Computed values

single Mg adatom on monolayer MoTe2 by r2SCAN+rVV10 → minimum adatom–Te distance in the ground-state adsorption geometry 3.20 angstrom, height above the topmost atom of the clean surface at the most stable adsorption site 2.46 angstrom, q_Bader at the most stable adsorption site 0.54 e, absolute Hirshfeld spin moment of the adatom at its most stable site 0.00 μB